* cubic La4InAgS8 (space group No. 216): hybrid DFT (HSE06) mean electron effective mass 0.30 electron masses
* Ti3ZnC2 MAX phase: DFT-PBEsol (remark: without LO-TO splitting) highest zone-center phonon frequency 665 cm⁻¹
* Zr6WPt (space group I4/mmm), on the lattice of Nb6WPt: DFT (r2SCAN) lowest optical phonon at the zone centre (negative if imaginary) 80.20 cm⁻¹
* triclinic BiSb3Ge2O10 (space group No. 1): DFT (r2SCAN) (remark: doubtful: the cell and its end members may not have kept one structure) energy of mixing from Bi2GeO5 and Sb2GeO5 in the Cmc21 structure -5.395 meV/atom
* hexagonal IrCuAl2 (space group No. 186): MACE-MPA-0 (machine-learned potential) lowest optical phonon at the zone centre (negative if imaginary) 57.23 cm⁻¹
* rhombohedral CdAl4As4Te (space group No. 160), with the lattice vectors of CdAl4P4Te: LAK calculated smallest direct gap 1.907 eV
* wurtzite GaN (space group P63mc), +2.4% uniaxial strain along [1-100]: EV93 calculated band gap 2.08 eV [experiment: unstrained GaN (wurtzite, P63mc): band gap 3.44 eV (300 K)]
* Ti4Co2Al5Ga (space group I4/mmm): hybrid DFT (HSE06) formation energy -0.48 eV per atom
* tetragonal ScZrRuAu (space group No. 99): HSE12 density of states within about 0.2 eV of the Fermi level 0.420 states/eV per atom
* tetragonal CuGa2AsS2 (space group No. 119): DFT-PBEsol volume 19.7 Å³ per atom
* tetragonal BaHgBiH (space group No. 129): hybrid DFT (HSE06) calculated band gap 0.00 eV
* cubic Cd4Se3O (space group No. 215): DFT-PBEsol bulk modulus 61 GPa
* monoclinic CaSnC4N4S4 (space group No. 5): DFT-PBEsol static dielectric constant 34.3
* tetragonal K2HgSiSe4 (space group No. 121): BLYP formation energy -0.89 eV per atom
* tetragonal Ba2IrZnN (space group No. 123), under uniaxial strain of -1% in the [110] direction: DFT (r2SCAN) volume 25.3 Å³ per atom
* B2PN (space group P-4m2): GLLB-SC hole mass (harmonic mean over directions) 0.293 m_e
* monoclinic SnPbHgO2Cl2 (space group No. 8): DFT (LDA) transverse speed of sound in a polycrystal 1.524 km/s, elastic Debye temperature 189.0 K
* orthorhombic calcium magnesium dioxide (space group No. 59), (001) plane strained biaxially by +0.8%: DFT (r2SCAN) longest distance from Ca to its first shell of neighbours 2.392 Å, strain normal to the (001) plane -0.385 %
* rhombohedral Sr4Te3 (space group No. 166), pressurized to 0.5 GPa: PET-OMat-S+D3(BJ) (machine-learned potential) volume 39.1 Å³ per atom
* rhombohedral Ga6AlN7 (space group No. 160): DFT-PBEsol hole mass (harmonic mean over directions) 0.455 m_e, shear modulus (Hill average) 107.3 GPa, Young's modulus (Hill average) 270.9 GPa, elastic constant C11 366.1 GPa, elastic constant C12 118.0 GPa
* trigonal ordered In0.375Ga0.625P (space group No. 156): DFT-PBEsol (remark: doubtful) static dielectric constant 13.0
* GaAlNP (space group Cc): DFT (r2SCAN) calculated band gap 2.00 eV
* ScGa2AlN4 (space group P-4m2): DFT-PBEsol lowest optical phonon at the zone centre (negative if imaginary) 126.4 cm⁻¹, mean electronic relative permittivity 5.976, long-wavelength refractive index (mean over directions) 2.445, birefringence (extraordinary less ordinary index) 0.009
* monoclinic Li2CuVS3Se (space group No. 8): DFT-PBEsol mean electronic relative permittivity 4.474, long-wavelength refractive index (mean over directions) 2.115